Within PET-OMAD-S (machine-learned potential), Mg3Ru2 (P4132) is found to have an E_f of -0.09 eV per atom.